Simulation summary

With r2SCAN meta-GGA, we obtain for the 99Ru Mössbauer spectrum of ThRu3B2 in P6/mmm an isomer shift against Ru metal (Ru) of -0.19 mm/s, a quadrupole coupling (Ru) of -0.57 mm/s, a field gradient Vzz (Ru) of -7.36 ×10²¹ V/m² and a field gradient's asymmetry (Ru) of 0.22.
With r2SCAN meta-GGA, we obtain for Ru-99 Mossbauer data on Mg₈RuGa₂ in C2/m, monoclinic an isomer shift against Ru metal (Ru) of -0.41 mm/s, a quadrupole coupling (Ru) of -0.26 mm/s, a field gradient Vzz (Ru) of -3.37 ×10²¹ V/m² and a field gradient's asymmetry (Ru) of 0.77.
Calculations on Ru-99 Mossbauer data on MgRu₂Al₁₀ in Cmcm, orthorhombic with r2SCAN meta-GGA yield an isomer shift against Ru metal (Ru) of -0.31 mm/s, a quadrupole coupling (Ru) of 0.16 mm/s, a field gradient Vzz (Ru) of 2.09 ×10²¹ V/m² and a field gradient's asymmetry (Ru) of 0.65.
With r2SCAN meta-GGA, we obtain for Ru-99 Mossbauer data on NbRuRhPd in Pmmm, orthorhombic an isomer shift against Ru metal (Ru) of -0.10 mm/s, a quadrupole coupling (Ru) of -0.32 mm/s, a field gradient Vzz (Ru) of -4.13 ×10²¹ V/m² and a field gradient's asymmetry (Ru) of 0.44.
Calculations on the 99Ru Mössbauer spectrum of Y2RuRh in P4/mmm with r2SCAN meta-GGA yield an isomer shift against Ru metal (Ru) of -0.22 mm/s, a quadrupole coupling (Ru) of -0.16 mm/s, a field gradient Vzz (Ru) of -2.04 ×10²¹ V/m² and a field gradient's asymmetry (Ru) of 0.00.
With r2SCAN+rVV10, we obtain for the 99Ru Mössbauer spectrum of LiTlRuCl6 in P312 an isomer shift against Ru metal (Ru) of -0.42 mm/s, a quadrupole coupling (Ru) of -1.57 mm/s, a field gradient Vzz (Ru) of -20.2 ×10²¹ V/m² and a field gradient's asymmetry (Ru) of 0.00.
Calculations on the 99Ru Mössbauer spectrum of ScHfRuCu in P4mm with r2SCAN meta-GGA yield an isomer shift against Ru metal (Ru) of -0.01 mm/s, a quadrupole coupling (Ru) of 0.31 mm/s, a field gradient Vzz (Ru) of 4.02 ×10²¹ V/m² and a field gradient's asymmetry (Ru) of 0.00.
Calculations on Ru-99 Mossbauer data on La₆CoRuSn₂ in I4/mmm, tetragonal with r2SCAN meta-GGA yield an isomer shift against Ru metal (Ru) of 0.06 mm/s, a quadrupole coupling (Ru) of -0.10 mm/s, a field gradient Vzz (Ru) of -1.33 ×10²¹ V/m² and a field gradient's asymmetry (Ru) of 0.00.
Calculations on Ru-99 Mossbauer data on Hf₂ZrRu in P4/mmm, tetragonal with r2SCAN meta-GGA yield an isomer shift against Ru metal (Ru) of -0.06 mm/s, a quadrupole coupling (Ru) of -0.08 mm/s, a field gradient Vzz (Ru) of -0.97 ×10²¹ V/m² and a field gradient's asymmetry (Ru) of 0.00.
Calculations on Ru-99 Mossbauer data on Ru₂RhAl₃ in Cmmm, orthorhombic with r2SCAN meta-GGA yield an isomer shift against Ru metal (Ru) of -0.42 mm/s, a quadrupole coupling (Ru) of -0.18 mm/s, a field gradient Vzz (Ru) of -2.28 ×10²¹ V/m² and a field gradient's asymmetry (Ru) of 0.12.
With r2SCAN meta-GGA, we obtain for the 99Ru Mössbauer spectrum of Ti2NiRu in P4/mmm an isomer shift against Ru metal (Ru) of 0.20 mm/s, a quadrupole coupling (Ru) of -0.15 mm/s, a field gradient Vzz (Ru) of -1.95 ×10²¹ V/m² and a field gradient's asymmetry (Ru) of 0.15.
With r2SCAN meta-GGA, we obtain for the 99Ru Mössbauer spectrum of La3Ru4Ga4 in I-43m an isomer shift against Ru metal (Ru) of -0.25 mm/s, a quadrupole coupling (Ru) of -0.43 mm/s, a field gradient Vzz (Ru) of -5.52 ×10²¹ V/m² and a field gradient's asymmetry (Ru) of 0.00.
Calculations on Ru-99 Mossbauer data on Ni₂RuRh in I4̄m2, tetragonal with r2SCAN meta-GGA yield an isomer shift against Ru metal (Ru) of -0.03 mm/s, a quadrupole coupling (Ru) of 0.07 mm/s, a field gradient Vzz (Ru) of 0.92 ×10²¹ V/m² and a field gradient's asymmetry (Ru) of 0.00.
With r2SCAN meta-GGA, we obtain for Ru-99 Mossbauer data on YRu₂ in Fd3̄m, cubic an isomer shift against Ru metal (Ru) of 0.15 mm/s, a quadrupole coupling (Ru) of -0.15 mm/s, a field gradient Vzz (Ru) of -1.99 ×10²¹ V/m² and a field gradient's asymmetry (Ru) of 0.00.
With r2SCAN meta-GGA, we obtain for the 99Ru Mössbauer spectrum of TiRuPtZn in F-43m an isomer shift against Ru metal (Ru) of -0.44 mm/s and a quadrupole coupling (Ru) of 0.00 mm/s.
With r2SCAN meta-GGA, we obtain for Ru-99 Mossbauer data on Y₄RuPd₃ in P4/mmm, tetragonal an isomer shift against Ru metal (Ru) of -0.11 mm/s, a quadrupole coupling (Ru) of 0.29 mm/s, a field gradient Vzz (Ru) of 3.78 ×10²¹ V/m² and a field gradient's asymmetry (Ru) of 0.00.